Simulation summary

SbOF3 [P-1], holes by HSE06+SOC (remark: The holes are so heavy that they may hop rather than move in bands, which the calculation assumes) => peak relaxation-time-normalized power factor at room temperature 5.1 ×10¹⁰ W/(m K² s), peak relaxation-time-normalized power factor at 600 K 5.7 ×10¹⁰ W/(m K² s), peak relaxation-time-normalized power factor at 900 K 5.4 ×10¹⁰ W/(m K² s)